DFT results

| formula | space group | system | theory | remark | ¹⁷O NQCC [MHz] | integrated spin magnetization in the atom's Voronoi volume [electrons] |
|---|---|---|---|---|---|---|
| monoclinic HfO2 | P21/c | Fe on Hf's site, charge +1, spin 5/2, about C1 symmetry, nucleus: O with 3 Hf at 2.04 to 2.17 Å, 4.01 Å from the atom with the most spin | r2SCAN on HSE06 geometries | - | 1.22 | 0.060 |
| α-quartz silica | No. 154 | complex of the O vacancy and C incorporated on the Si sublattice, charge +1, spin 1/2, about C1 symmetry, nucleus: O with 2 Si at 1.61 to 1.62 Å, 1.62 Å from the atom with the most spin | r2SCAN on HSE06 geometries | this charge is never the stable one | -4.94 | 0.077 |